Calculated properties

compound, space group, system, experimental value, method, remark, result
Sc₂Ru₃In, P3̄m1, -, -, r2SCAN meta-GGA, -, density 8.62 g/cm³; energy above competing phases 37 meV/atom; cohesive energy 5.31 eV/atom; states at Fermi level 0.77 per eV per atom
ZrBeC, P6₃/mmc, -, -, r2SCAN meta-GGA, -, magnetic moment 0.00 μB per atom
ZnGa₂SnP₄, I4̄, -, -, DD-RSH-CAM with spin-orbit coupling, -, theoretical excess of the least direct gap over the band gap by DD-RSH-CAM 0.08 eV
PaAsSe, P4/nmm, -, -, DFT (PBEsol), the magnetic order is undecided, magnetic moment 0.00 μB per atom
Mn4FeS5, P4/nmm, -, -, r2SCAN meta-GGA, -, magnetic moment 0.00 μB per atom
HgIn, I41md, -, -, r2SCAN meta-GGA, -, density 10.04 g/cm³; energy above competing phases 32 meV/atom; cohesive energy 1.42 eV/atom; states at Fermi level 0.41 per eV per atom
potassium cuprate(III) (KCuO₂), Pmmm, temperature: 300, -, Boltzmann equation in r2SCAN, -, "mean lattice thermal conductivity at 300 K by the Boltzmann equation in r2SCAN 13.52 W/(m K); lattice thermal conductivity in r2SCAN at 300 K in the worst direction 3.56 W/(m K); ratio of the lattice thermal conductivity in r2SCAN at 300 K in the best direction to that in the worst 9; mean width of the phonons, as a share of their frequency, in r2SCAN at 300 K 2.2 %; share of the lattice thermal conductivity that is tunnelling between modes at 300 K by the Boltzmann equation in r2SCAN 1.78 %"
RhTa₅O₁₄, P1̄, -, -, G0W0 with the Bethe-Salpeter equation (from r2SCAN), -, energy of the lowest direct exciton by G0W0 and the Bethe-Salpeter equation 1.88 eV; binding energy of the lowest singlet exciton on G0W0's levels 1.20 eV
Cu₈GeTeS₅, Pmn2₁, (010) surface plane, -, r2SCAN meta-GGA, -, ionization energy 4.99 eV
TcIrSi₃, P4̄c2, -, -, r2SCAN meta-GGA, -, magnetic moment 0.00 μB per atom
Zr2Mo2SiC3, P63/mmc, -, -, DFT (PBEsol), -, magnetic moment 0.00 μB per atom
Na₅Ca₃Pd, P6̄2m, (101̄0) surface plane, -, r2SCAN meta-GGA, -, work function 2.78 eV
magnesium orthovanadate (Mg₃V₂O₈), R3̄m, temperature: 300, -, r2SCAN meta-GGA, -, lattice thermal conductivity in its best direction at 300 K by the Boltzmann equation in r2SCAN 10.29 W/(m K); mean lattice thermal conductivity with one isotope of each element at 300 K by the Boltzmann equation in r2SCAN 9.15 W/(m K); share of the heat-carrying phonons' scattering that is by four-phonon collisions at 300 K by the Boltzmann equation in r2SCAN 4.9 %; free path beyond which half of the heat is carried at 300 K by the Boltzmann equation in r2SCAN 31.4 nm; lattice thermal conductivity along a at 300 K by the Boltzmann equation in r2SCAN 8.46 W/(m K); lattice thermal conductivity along b at 300 K by the Boltzmann equation in r2SCAN 8.46 W/(m K)
HoScPd, Pnma, (010) surface, -, r2SCAN meta-GGA, -, work function 3.39 eV
Li₃O₂, P6₃/mmc, -, -, r2SCAN meta-GGA, -, shear modulus 34 GPa; Young's modulus 89 GPa
ScZr₂Rh₂PtIn₃, Amm2, -, -, DFT-LDA, -, formation energy -0.75 eV per atom
Cs₄BiSb₃, P2₁, -, -, r2SCAN meta-GGA, -, magnetic moment 0.00 μB per atom
gallium vanadate (GaVO₄), P2/c, -, -, HSEsol, -, "electronic permittivity 2.99; lowest optical vibration at Γ 43 cm⁻¹; highest vibration at Γ, with the longitudinal shift 1066 cm⁻¹"
ordered Mg₀.₅Hg₀.₅As₄, P2₁, -, -, r2SCAN meta-GGA, -, formation energy -0.12 eV per atom
yttrium disulfide (YS₂), P2₁/c, -, YS2 (phase not stated): density 4.35 g/cm³ (x-ray), r2SCAN+rVV10, -, density 4.24 g/cm³; cohesive energy 5.54 eV/atom
TaW2As3, P-6m2, -, -, r2SCAN+rVV10, -, volume 16.4 Å³ per atom
Al2VO5, C2/c, -, -, HSE06 hybrid DFT, -, theoretical least direct gap 3.33 eV
TaNb₆Al, Pm3̄, -, -, r2SCAN meta-GGA, -, theoretical band gap 0.00 eV
CdP2, Pna21, -, -, "the study of doping limits (r2SCAN+rVV10, against HSE06's band edges)", -, p-type doping limit above the valence-band top -0.30 eV; n-type doping limit below the conduction-band bottom -0.05 eV
Pd₈SiS, P4̄, -, -, r2SCAN meta-GGA, -, volume 14.9 Å³ per atom
Zr₂TaB₆, P6/mmm, -, -, r2SCAN meta-GGA, -, formation energy -0.95 eV per atom
MoB₂O₆, C2, -, -, "HSE06, of the electrons alone, at long wavelengths", -, birefringence 0.180; refractive index 1.615
ordered MgSe₀.₇₅S₀.₂₅, R3m, -, -, r2SCAN+rVV10, -, lattice thermal conductivity in its best direction at 300 K by the Boltzmann equation in r2SCAN 18.15 W/(m K)
ordered Sr₀.₂₅Ca₀.₇₅Si, Pmm2, -, -, r2SCAN meta-GGA, -, formation energy -0.58 eV per atom
DyHS, P4/nmm, -, -, r2SCAN+rVV10, -, shear modulus 63 GPa; Young's modulus 157 GPa
MgTiN₂, I4₁/amd, -, -, r2SCAN meta-GGA, -, density 4.30 g/cm³; energy above competing phases 37 meV/atom; cohesive energy 5.52 eV/atom
CaCo₂O₄, P2₁/m, temperature: 300, -, "Boltzmann equation in PET-MAD, on a structure that the potential relaxed and DFT didn't", -, "mean lattice thermal conductivity at 300 K by the Boltzmann equation in a learned potential 26.54 W/(m K); lattice thermal conductivity in its best direction at 300 K by the Boltzmann equation in a learned potential 34.80 W/(m K); lattice thermal conductivity in its worst direction at 300 K by the Boltzmann equation in a learned potential 12.72 W/(m K); ratio of the best direction's lattice thermal conductivity to the worst's at 300 K by the Boltzmann equation in a learned potential 2.74; mean lattice thermal conductivity with one isotope of each element at 300 K by the Boltzmann equation in a learned potential 26.93 W/(m K); mean width of the phonons, as a share of their frequency, at 300 K by the Boltzmann equation in a learned potential 0.55 %"